Calculated properties

* Ag1 Li7 O4 (space group #10): DFT-PBEsol mean distance d_avg of the 2 nearest atoms from the Li site 1.803 Å
* Li2PbO2 (space group C2/c): DFT-PBE mean distance d_avg of the 2 nearest atoms from the Li site 1.859 Å
* ordered K0.75Na0.75Li1.5As (space group #8): DFT-PBEsol mean distance d_avg of the 2 nearest atoms from the Li site 2.473 Å
* Fe1 Li1 O3 Sr1 (space group #10): DFT-PBEsol mean distance d_avg of the 2 nearest atoms from the Li site 1.880 Å